Simulation summary

crystal; symmetry; system; method; remark; electron effective mass [electron masses]
monoclinic Al4Cu3LiO8; #5; -; r2SCAN; -; 0.61
tetragonal Cd5S4Te; #119; -; r2SCAN; -; 0.13
tetragonal Sn2HfSr3O9; #123; -; r2SCAN; -; 0.30
hexagonal ScN; #194; (0001) biaxial strain, ε = +0.75%; GLLB-SC; -; 0.45
trigonal MoSnPbO6; #149; -; PBE; doubtful; 0.64
orthorhombic BiTlBr4; #65; -; GLLB-SC; -; 0.47
B2S2Te; I41md; at 3 GPa; mBJ; doubtful; 1.32
triclinic SnIn8SiO16; #2; under 6 GPa pressure; PBEsol; -; 0.21
orthorhombic Sn3HfO8; #71; with the lattice vectors of HfTi3O8; PBE; -; 0.34
trigonal AlB2P3; #156; uniaxial ε_[0001] = +1%, ε⊥ = 0; GLLB-SC; -; 0.39
trigonal ZnAgYP2; #156; -; PBEsol; doubtful: the gap is so narrow that the bands may be inverted; 0.36
tetragonal Zr2ScKO6; #123; -; PBE; doubtful; 0.89
tetragonal Al5Ga2InN8; #111; under biaxial strain of -1.5% in the (001) plane, other dimensions fixed; PBE; -; 0.25
trigonal PtSn2S5Se; #156; -; rev-vdW-DF2; -; 0.38
BaCaMg4P4; P2/m; -; GLLB-SC; -; 0.41
Ge4S2SeTe; Pm; -; LDA; -; 0.21